Calculated properties

Formula	Symmetry	System	experiment	Functional	Result
LiSr2Si3 (lithium strontium silicide)	Fmmm	-	-	PBE	D_calc 3.07 g cm⁻³; energy above the lowest-energy combination of other phases -11 meV per atom; crystal binding energy relative to isolated atoms 3.53 eV/atom; DOS at the Fermi level 0.23 per eV per atom
cadmium pyrosulfate	P212121	-	-	r2SCAN	D_calc 3.28 g cm⁻³; energy above the lowest-energy combination of other phases 16 meV per atom; crystal binding energy relative to isolated atoms 4.09 eV/atom
Li4CaBi2	R-3m	-	-	PBE	D_calc 4.93 g cm⁻³; energy above the lowest-energy combination of other phases 13 meV per atom; crystal binding energy relative to isolated atoms 2.57 eV/atom
Cs2Hg6Te7 (cesium mercury telluride)	P42nm	-	-	r2SCAN+rVV10	D_calc 6.92 g cm⁻³; energy above the lowest-energy combination of other phases 39 meV per atom; crystal binding energy relative to isolated atoms 1.95 eV/atom
MnUO4(CO3)	P2	-	-	r2SCAN+rVV10	D_calc 5.16 g cm⁻³; energy above the lowest-energy combination of other phases 44 meV per atom; crystal binding energy relative to isolated atoms 6.04 eV/atom
potassium metaborate	I-42d	-	KBO2 (R-3c): density = 2.3 g/cm³ (298 K)	r2SCAN	D_calc 3.40 g cm⁻³; energy above the lowest-energy combination of other phases 221 meV per atom; crystal binding energy relative to isolated atoms 5.43 eV/atom
Na3AlTi2O6 (sodium aluminum titanium oxide)	C2/m	non-spin-polarized	-	r2SCAN	D_calc 3.88 g cm⁻³; crystal binding energy relative to isolated atoms 5.44 eV/atom; DOS at the Fermi level 0.167 per eV per atom
CsRhHgAs (cesium rhodium mercury arsenide)	P4/nmm	-	-	r2SCAN	D_calc 7.25 g cm⁻³; energy above the lowest-energy combination of other phases 44 meV per atom; crystal binding energy relative to isolated atoms 2.88 eV/atom; DOS at the Fermi level 0.45 per eV per atom
cesium magnesium ferrocyanide	Fm-3m	-	-	r2SCAN+rVV10	D_calc 3.02 g cm⁻³; energy above the lowest-energy combination of other phases -13 meV per atom; crystal binding energy relative to isolated atoms 5.64 eV/atom
intermetallic LaPtZn	Pnma	-	-	r2SCAN	D_calc 10.31 g cm⁻³; energy above the lowest-energy combination of other phases -29 meV per atom; crystal binding energy relative to isolated atoms 4.67 eV/atom; DOS at the Fermi level 0.67 per eV per atom
intermetallic HfTaCo4Al2	R-3m	-	-	r2SCAN	D_calc 10.17 g cm⁻³; energy above the lowest-energy combination of other phases 5 meV per atom; crystal binding energy relative to isolated atoms 5.57 eV/atom; DOS at the Fermi level 0.34 per eV per atom
MoO(PO4)	P4/n	-	density = 4.19 g/cm³ (single crystal, X-ray density, X-ray diffraction)	r2SCAN	D_calc 4.18 g cm⁻³; energy above the lowest-energy combination of other phases 12 meV per atom; crystal binding energy relative to isolated atoms 5.55 eV/atom
ZrMn6Pb2Sn2P2	P6/mmm	-	-	r2SCAN	D_calc 7.54 g cm⁻³; energy above the lowest-energy combination of other phases 328 meV per atom; crystal binding energy relative to isolated atoms 3.47 eV/atom; DOS at the Fermi level 0.61 per eV per atom
caesium manganese bromide	P63/mmc	-	density = 4.34 g/cm³ (CsNiCl3 type, X-ray density)	r2SCAN+U+rVV10	D_calc 4.42 g cm⁻³; energy above the lowest-energy combination of other phases -33 meV per atom
Chevrel-phase Mo3Se4	-	-	density = 6.81 g/cm³ (rhombohedral Chevrel phase)	r2SCAN	D_calc 6.45 g cm⁻³; energy above the lowest-energy combination of other phases 38 meV per atom; crystal binding energy relative to isolated atoms 4.46 eV/atom; DOS at the Fermi level 0.50 per eV per atom
Lu6FeTl2	P-62m	-	-	r2SCAN	D_calc 10.96 g cm⁻³; crystal binding energy relative to isolated atoms 4.08 eV/atom
ordered Sr0.6Ca0.4N2	C2/m	-	-	PBE	D_calc 3.70 g cm⁻³; crystal binding energy relative to isolated atoms 4.57 eV/atom; DOS at the Fermi level 0.48 per eV per atom
caesium calcium chloride	R-3c	-	CsCaCl3 (Pm-3m): density = 2.9 g/cm³	r2SCAN+rVV10	D_calc 3.00 g cm⁻³; energy above the lowest-energy combination of other phases -19 meV per atom; crystal binding energy relative to isolated atoms 4.08 eV/atom
MnTiBr4	P-3m1	-	-	r2SCAN+U+rVV10	D_calc 4.33 g cm⁻³; energy above the lowest-energy combination of other phases 0 meV per atom
CoMnSe2 (cobalt manganese selenide)	P-3m1	-	-	r2SCAN+rVV10	D_calc 6.23 g cm⁻³; energy above the lowest-energy combination of other phases 71 meV per atom; crystal binding energy relative to isolated atoms 4.01 eV/atom
LiBaBi	P4/nmm	-	-	r2SCAN+rVV10	D_calc 6.07 g cm⁻³; energy above the lowest-energy combination of other phases -69 meV per atom; crystal binding energy relative to isolated atoms 3.16 eV/atom
KMgAs	P4/nmm	-	-	r2SCAN+rVV10	D_calc 2.91 g cm⁻³; energy above the lowest-energy combination of other phases -125 meV per atom; crystal binding energy relative to isolated atoms 2.79 eV/atom
terbium oxysulfide	P-3m1	-	density = 7.66 g/cm³ (hexagonal)	r2SCAN	D_calc 7.62 g cm⁻³; energy above the lowest-energy combination of other phases -118 meV per atom
tricobalt phosphide	Cmcm	-	-	r2SCAN	D_calc 7.69 g cm⁻³; crystal binding energy relative to isolated atoms 4.63 eV/atom; DOS at the Fermi level 0.441 per eV per atom
N2H8S2O5	P1	no spin	-	r2SCAN+D4	D_calc 1.84 g cm⁻³
U3O6F	P-1	-	-	r2SCAN	D_calc 11.09 g cm⁻³; energy above the lowest-energy combination of other phases 13 meV per atom; crystal binding energy relative to isolated atoms 7.08 eV/atom
Na2VF6 (sodium vanadium fluoride)	P-31m	-	-	r2SCAN+U	D_calc 3.10 g cm⁻³; energy above the lowest-energy combination of other phases 19 meV per atom
BaSb (barium antimonide)	P-6m2	-	-	r2SCAN+rVV10	D_calc 5.03 g cm⁻³; energy above the lowest-energy combination of other phases 24 meV per atom; crystal binding energy relative to isolated atoms 3.71 eV/atom
Sr4HgO5 (strontium mercury oxide)	C2	-	-	r2SCAN	D_calc 6.05 g cm⁻³; energy above the lowest-energy combination of other phases 42 meV per atom; crystal binding energy relative to isolated atoms 4.67 eV/atom
cesium stannate	Cmcm	-	-	r2SCAN	D_calc 5.60 g cm⁻³; energy above the lowest-energy combination of other phases -68 meV per atom; crystal binding energy relative to isolated atoms 3.94 eV/atom
Ta3Ir13	P4/mmm	-	-	PBE	D_calc 21.09 g cm⁻³; crystal binding energy relative to isolated atoms 7.97 eV/atom; DOS at the Fermi level 0.68 per eV per atom
Mn2Cr5O12 (manganese chromium oxide)	P-1	-	-	r2SCAN+U	D_calc 5.03 g cm⁻³; energy above the lowest-energy combination of other phases 29 meV per atom